A (100)-oriented surface of InY4Se3 (No. 139) (8.7 Å film) was studied in HSE06 (remark: doubtful), where its density of electronic states g(E) within roughly 0.2 eV on either side of the Fermi level equals 0.277 states/eV per atom.